1. tetragonal CrFeCo2 [I-4m2]: MEAM (force field) lowest optical phonon at the zone centre (negative if imaginary) 151.0 cm⁻¹
2. Sc2NiAl4Si2, (001) thin film, about 9 Å thick (on the ordered crystal's own axes), with Mg for the outermost Sc: HSE06 (remark: doubtful) density of states within about 0.2 eV of the Fermi level 0.227 states/eV per atom
3. monoclinic Sr2In2Al [C2/m]: r2SCAN volume 30.9 Å³ per atom
4. Ti3AlN2 MAX phase, Mn on the Ti site (Mn_{Ti}) (6-fold site), 1 in 24: r2SCAN substitution energy 3.15 eV
5. monoclinic In3Ga4AlSb8 [Cm], neutral Sb on the In site (Sb_{In}) (site 1 of 3), 48-atom cell, from the pure elements: r2SCAN (remark: doubtful) formation energy 1.66 eV
6. (110) monoclinic LiTlHgTe2 surface [C2/m], 8.6 Å film: HSE06 mean distance to the nearest neighbour 2.821 Å, distance between the film's outermost nuclei 8.241 Å, shortest distance between two atoms 2.587 Å
7. monoclinic SrMg2I6 [C2/m]: SevenNet-l3i5+D3(BJ) (machine-learned potential) formation energy -1.55 eV per atom
8. SrSnTeO6 [P312], (11-20) surface, 5.3 Å film: HSE06 mean distance to the nearest neighbour 1.922 Å, distance between the film's outermost nuclei 4.601 Å, shortest distance between two atoms 1.796 Å
9. tetragonal Hf3CN2 [P4/mmm], Pb on the Hf site (Pb_{Hf}) (next to 2 C and 4 N), 1 in 24: PBEsol substitution energy 7.80 eV
10. (110) orthorhombic Mn3Pt2Ni5 surface [Pmmm], 8.4 Å film: HSE06 (remark: doubtful: the k-mesh, or the interpolation on it, may be too coarse) work function 4.41 eV
11. (10-10) hexagonal Y3PtGa3Sn2 surface [P-62m], 6.3 Å film: HSE06 (remark: doubtful) density of states within about 0.2 eV of the Fermi level 0.333 states/eV per atom
12. Cr16CoNi [C2/m]: PBEsol volume 11.1 Å³ per atom
13. monoclinic Au8Ga3Sn2 [C2/m], Si on the Ga site (Si_{Ga}) (8-fold site), 1 in 6: PBEsol substitution energy 0.51 eV
14. Y8Ag2Ga, (100) film, about 8 Å thick (on the ordered crystal's own axes), with Li for the outermost Ag: LDA work function 3.15 eV
15. AgZn2Ga [P4/mmm]: HSE06 (remark: doubtful) mean Fermi velocity 12.17 10⁵ m/s
16. CV2, (110) thin film, about 7 Å thick: PBEsol lattice constant a 4.981 Å, lattice constant b 7.246 Å, mean distance to the nearest neighbour 1.942 Å, height between the outermost atoms 5.838 Å
17. monoclinic BaSeP2O8 [C2/m]: BLYP+D3 formation energy -1.98 eV per atom
18. tetragonal CaPdF4 [I4/mcm], Sc on the Ca site (Sc_{Ca}), 1 in 4: vdW-DF-C09 (remark: doubtful: it includes the strain energy of another functional's geometry) substitution energy -0.50 eV
19. AgGeAsO5 [C2/c], neutral Ge vacancy, 32-atom cell, from the pure elements: r2SCAN+D3(BJ)-ATM (remark: doubtful: it includes the strain energy of another functional's geometry) formation energy 8.15 eV
20. monoclinic Pd4AgSn [C2/m]: r2SCAN density of states within about 0.2 eV of the Fermi level 0.375 states/eV per atom
21. rhombohedral MnNi3Te3Se [R3m]: MACE-MPA-0 (machine-learned potential) bulk modulus 40 GPa
22. monoclinic Sn4PtS10 [C2/m], two-dimensional (2D) nanosheet, 1 layer: SevenNet-0+D3(BJ) (machine-learned potential) cleavage energy 0.33 J/m²
23. cubic V4PS8 [F-43m], neutral missing S atom (Va_{S}) (4-fold site), 26-atom cell: PBEsol density of states within about 0.4 eV of the Fermi level 0.636 states/eV per atom, spin polarisation near the Fermi level 1.22 %, net spin moment of the cell 2.669 μB, largest spin moment on one atom 0.495 μB
24. La2RuCo3 [P63/mmc], (10-10) surface, 4.4 Å film: PBEsol+DMFT largest lasting moment of a d shell in the paramagnet 1.027 μB, largest instantaneous moment of a d shell 1.649 μB, mass enhancement of the quasiparticles 2.081